{"compound": "interstitial H in amorphous In-Zn oxide (In:Zn = 1:3)", "system": "153-atom sample no. 4", "method": "HISS + transition-state theory with r2SCAN prefactors", "remark": "a learned potential made the glass; the activation energy is too high, to judge by measurements; the highest saddle's energy is only estimated", "activation energy for defect diffusion (charge +1, 100–400 °C) [eV]": 1.11, "log10 of the frequency factor D0 for diffusion in cm²/s, charge +1, 100–400 °C": -0.8}